Simulation summary

scalar-relativistic r2SCAN run on single gas-phase pair of neutral In and Re atoms, lowest-energy electronic solution found, interaction potential in units of the bare nucleus–nucleus Coulomb energy (remark: not checked against measurements) finished: screening function χ at an internuclear separation of 0.9 Å = 0.00754, screening function χ at an internuclear separation of 1 Å = 0.00525